Q: What does DD-PBE0 on HSE06 geometries give for a pair made of a substitutional Ca impurity at the Al site and a substitutional Hf impurity at the Al site in sapphire (Al₂O₃) (charge +2, spin 1, about C1 symmetry, nucleus: Al with 6 O at 1.79 to 2.16 Å, 5.86 Å from the atom with the most spin) (remark: the isotropic part lacks core polarization)?
A: The isotropic ²⁷Al hyperfine coupling a is -13.4 MHz and the axial ²⁷Al hyperfine coupling b (A∥ = a + 2b) is 0.33 MHz.

Q: What does hybrid DFT (HSE06) give for a pair made of a substitutional S impurity at the N site and a substitutional S impurity at the N site in 2H-AlN (charge -1, spin 1/2, about Cs symmetry, nucleus: Al with 3 N at 1.89 to 1.90 Å and 1 S at 2.25 Å, with the most spin) (remark: the isotropic part lacks core polarization)?
A: The isotropic ²⁷Al hyperfine coupling a is 294 MHz and the axial ²⁷Al hyperfine coupling b (A∥ = a + 2b) is 30.8 MHz.

Task: estimate the PBEsol on HSE06 geometries result for Al on Zr's site next to Ta on Hf's site in HfZrO4 (space group Pc) (polar orthorhombic phase, Hf and Zr in alternate (001) planes, charge +1, spin 1/2, about C1 symmetry, nucleus: Al with 6 O at 1.92 to 1.98 Å, part of the defect, 1.96 Å from the atom with the most spin) (remark: a lower, rearranged state exists; the isotropic part lacks core polarization).
Answer: isotropic ²⁷Al hyperfine coupling a -22.3 MHz and axial ²⁷Al hyperfine coupling b (A∥ = a + 2b) 0.71 MHz

Q: What does r2SCAN on HSE06 geometries give for a pair made of a substitutional Al impurity at the Si site and a substitutional Cl impurity at the C site in 4H-SiC (4H polytype, charge -1, spin 1/2, on the hexagonal site of C and the quasi-cubic site of Si, about C1 symmetry, nucleus: Al with 3 C at 1.92 to 1.93 Å and 1 Cl at 2.25 Å, part of the defect, 3.8 Å from the atom with the most spin) (remark: the isotropic part lacks core polarization)?
A: The isotropic ²⁷Al hyperfine coupling a is 0.40 MHz and the axial ²⁷Al hyperfine coupling b (A∥ = a + 2b) is 0.15 MHz.

Q: What does PBEsol on HSE06 geometries give for Al on Sn's site next to Al on Sn's site in rutile SnO2 (space group P42/mnm) (charge -1, spin 1/2, about Cs symmetry, nucleus: Al with 6 O at 1.87 to 2.16 Å, part of the defect, 2.16 Å from the atom with the most spin) (remark: the isotropic part lacks core polarization)?
A: The isotropic ²⁷Al hyperfine coupling a is -12.4 MHz and the axial ²⁷Al hyperfine coupling b (A∥ = a + 2b) is 0.44 MHz.

Q: What does PBEsol on HSE06 geometries give for a pair made of a substitutional Al impurity at the Si site and a substitutional B impurity at the Si site in beta-Si₃N₄ (charge -1, spin 1/2, about Cs symmetry, nucleus: Al with 4 N at 1.82 to 1.90 Å, part of the defect, 1.9 Å from the atom with the most spin) (remark: the isotropic part lacks core polarization)?
A: The isotropic ²⁷Al hyperfine coupling a is -20.1 MHz and the axial ²⁷Al hyperfine coupling b (A∥ = a + 2b) is -0.36 MHz.

Q: What does PBEsol on HSE06 geometries give for a pair made of a substitutional Al impurity and a substitutional Al impurity in cubic diamond (C) (charge +1, spin 1/2, about Cs symmetry, nucleus: Al with 9 C at 1.78 to 2.13 Å and 1 Al at 2.19 Å, part of the defect, 3.56 Å from the atom with the most spin) (remark: the isotropic part lacks core polarization)?
A: The isotropic ²⁷Al hyperfine coupling a is -3.99 MHz and the axial ²⁷Al hyperfine coupling b (A∥ = a + 2b) is 1.88 MHz.